First-principles data

Calculations on Nb2 Re1 Se8 W1 [Cm] with r2SCAN+rVV10 yield a calculated band gap E_g of 0.00 eV.